Calculated properties

## IrI₂Cl in C2/m
HSE06 results
computed minimum vertical gap between the valence and conduction bands: 2.38 eV